TaNb5Mo6Al4 (C2), +1.2% equibiaxial strain in (001) | vdW-DF (remark: doubtful) | density of electronic states g(E) within roughly 0.4 eV on either side of the Fermi level: 0.869 states/eV per atom
ZrTi3Se8 (Cmmm) | PBEsol | density of electronic states g(E) within roughly 0.4 eV on either side of the Fermi level: 0.295 states/eV per atom
Pb3ZrNb2O9 (Pm) | SCAN | density of electronic states g(E) within roughly 0.4 eV on either side of the Fermi level: 0.298 states/eV per atom
Y2CoGa8 (P4/mmm), +0.8% biaxial strain in the (110) plane | LDA | density of electronic states g(E) within roughly 0.4 eV on either side of the Fermi level: 0.335 states/eV per atom | total energy per atom referenced to zero strain: 1.266 meV per atom | average in-plane stress (tensile positive): 1.554 GPa
Hf4Co7Ge6 (Im-3m), -0.75% equibiaxial strain in (110) | PBE | density of electronic states g(E) within roughly 0.4 eV on either side of the Fermi level: 0.469 states/eV per atom | total energy per atom referenced to zero strain: 2.156 meV per atom
AlB7P8 (Imm2), at 1.5 gigapascals | r²SCAN+rVV10 | density of electronic states g(E) within roughly 0.4 eV on either side of the Fermi level: 0.052 states/eV per atom
α-diiron trioxide, ferromagnetically ordered | WC | density of electronic states g(E) within roughly 0.4 eV on either side of the Fermi level: 1.223 states/eV per atom | DOS spin polarization near E_F: -24.62 % | highest spin magnetic moment among all atomic sites: 3.128 Bohr magnetons [experimental value: Fe2O3 (α, corundum, R-3c): ordered moment = 5 μB (for Fe)]
MgCo6Si6 (P6/mmm), on the lattice of MgCo6Ge6 | r2SCAN | density of electronic states g(E) within roughly 0.4 eV on either side of the Fermi level: 0.512 states/eV per atom